Computed values

With RPBE, we obtain for the V3Ni9Cu2Zn2 (001) surface (P2_1/m, monoclinic) (slab: large) an adsorption energy of atomic hydrogen at the GGA-RPBE level of -0.11 eV, an adsorption energy of atomic sulfur at the GGA-RPBE level of -0.69 eV and a hydrogen adsorption energy minus sulfur adsorption energy calculated with the RPBE functional of 0.58 eV.

With RPBE, we obtain for Os3Ge3As4 (Im-3m, cubic) an adsorption energy of atomic hydrogen at the GGA-RPBE level of -0.08 eV.

Calculations on the V2Si3As (001) surface (P4/nmm, tetragonal) (slab: large) with RPBE yield an adsorption energy of atomic hydrogen at the GGA-RPBE level of 0.39 eV, a DFT-RPBE OH adsorption energy of 0.63 eV and an energy of adsorption of H minus that of OH using the Hammer–Hansen–Nørskov revised PBE (RPBE) functional of -0.24 eV.

With RPBE, we obtain for the Mg4NiRh6As6 (110) surface (Im-3m, cubic) an adsorption energy of atomic hydrogen at the GGA-RPBE level of -0.65 eV, a DFT-RPBE CH3 adsorption energy of 0.42 eV and an energy of adsorption of H minus that of CH3 using the Hammer–Hansen–Nørskov revised PBE (RPBE) functional of -1.07 eV.

Calculations on the (100) surface of Sc3ZrN4 (I4/mmm) (slab: large) with RPBE yield an adsorption energy of atomic hydrogen at the GGA-RPBE level of 0.39 eV.

Calculations on the Pt2Nb4N3 (0001) surface (R-3m, rhombohedral) (slab: large) with RPBE yield an adsorption energy of atomic hydrogen at the GGA-RPBE level of -0.14 eV, a DFT-RPBE OH adsorption energy of 0.47 eV and an energy of adsorption of H minus that of OH using the Hammer–Hansen–Nørskov revised PBE (RPBE) functional of -0.61 eV.

With RPBE, we obtain for the Rh2ZnGe (110) surface (Fm-3m, cubic) an adsorption energy of atomic hydrogen at the GGA-RPBE level of -0.31 eV, an adsorption energy of atomic sulfur at the GGA-RPBE level of -1.03 eV and a hydrogen adsorption energy minus sulfur adsorption energy calculated with the RPBE functional of 0.71 eV.

Calculations on the (131) surface of Na3Sr2TaO6 (C2/m) with RPBE yield an adsorption energy of atomic hydrogen at the GGA-RPBE level of 0.27 eV.

Calculations on the Zr2Ge3 (001) surface (Pmmn, orthorhombic) (slab: large) with RPBE yield an adsorption energy of atomic hydrogen at the GGA-RPBE level of 0.06 eV, a DFT-RPBE OH adsorption energy of 0.24 eV and an energy of adsorption of H minus that of OH using the Hammer–Hansen–Nørskov revised PBE (RPBE) functional of -0.17 eV.

With RPBE, we obtain for the (100) surface of Ni21B6Sb2 (Fm-3m) an adsorption energy of atomic hydrogen at the GGA-RPBE level of -0.49 eV, a DFT-RPBE OH adsorption energy of -0.47 eV and an energy of adsorption of H minus that of OH using the Hammer–Hansen–Nørskov revised PBE (RPBE) functional of -0.02 eV.

Calculations on the Mn3O (113) surface (P4/nmm, tetragonal) with RPBE yield an adsorption energy of atomic hydrogen at the GGA-RPBE level of -0.34 eV, a DFT-RPBE OH adsorption energy of -1.11 eV and an energy of adsorption of H minus that of OH using the Hammer–Hansen–Nørskov revised PBE (RPBE) functional of 0.77 eV.

With RPBE, we obtain for the TiCrIn5 (130) surface (Cmmm, orthorhombic) (slab: large) an adsorption energy of atomic hydrogen at the GGA-RPBE level of -0.36 eV.